Al6PAs5 (Pm) by r2SCAN meta-GGA -> mean distance from Al to its 4 nearest neighbours 2.443 Å
CsBaI3 (Pnma) by PET-OMat-S (machine-learned potential) -> formation energy -1.85 eV/atom
tetragonal germanium oxide(110) surface, 6.3 Å thick by AM05 -> electron affinity 6.09 eV
ZrTi2N3 (P-3m1), neutral Zr vacancy, 24-atom cell, from the pure elements by rSCAN (remark: doubtful: it includes the strain energy of another functional's geometry) -> formation energy 2.75 eV
WSSe (P-3m1), I substituting for Se, 1 in 8 by PBE+D3(BJ) -> substitution energy 1.85 eV
Ti2InN (P63/mmc), neutral In-on-Ti antisite, 32-atom cell, from the pure elements by SevenNet-l3i5 (machine-learned potential) -> formation energy 2.84 eV
Mg2Mn3O8 (C2/m) by TPSS (remark: doubtful: it includes the strain energy of another functional's geometry) -> formation energy -2.11 eV/atom
zinc blende ZnO, neutral Zn interstitial, oxygen-rich, 32 atoms/cell by MACE-MPA-0+D3(BJ) (machine-learned potential) -> formation energy 6.30 eV
ordered W0.5Mo0.5Se2 (C2/m, No. 12), nanosheet, 2-layer slab by r2SCAN+D3(BJ) -> mean distance to the nearest neighbour 2.527 Å, height between the outermost atoms 9.875 Å, mean spacing of the layers 6.549 Å
NbNiAl2(100) surface (I-4m2, No. 119), 7.6 Å thick by DFT (PBEsol) (remark: doubtful: it includes the strain energy of another functional's geometry) -> surface energy 1.99 J/m2
rhombohedral bismuth (R-3m, No. 166) by DFT (PBEsol) -> lattice constant a 4.527 Å, lattice constant c 11.64 Å, density 10.08 g/cm³, mean distance to the nearest neighbour 3.080 Å, shortest distance between two atoms 3.080 Å [measured: a = 4.53, c = 11.8 Å (rhombohedral), density 9.808 g/cm³ (α)]
ordered WS1.5Te0.5 (Pmn21, No. 31), nanosheet, thickness 1 layer by PBE+D3(BJ) (remark: doubtful) -> ionization potential 5.81 eV
zinc(II) sulfide(001) surface (P42/mnm, No. 136), 7.6 Å thick by r2SCAN meta-GGA -> surface energy 0.57 J/m2
zirconium nitride bromide (Pmmn, No. 59), nanosheet, 3-layer slab by DFT-LDA -> ionization potential 6.63 eV
pyrite-type palladium diselenide(001) surface, 15.8 Å thick by r2SCAN meta-GGA -> surface energy 0.29 J/m2
NbWS4 (Pmma, No. 51) by PBE+D3(BJ) -> lattice constant a 11.95 Å, lattice constant b 3.229 Å, lattice constant c 5.607 Å, density 6.216 g/cm³, mean distance to the nearest neighbour 2.418 Å, mean spacing of the layers 5.976 Å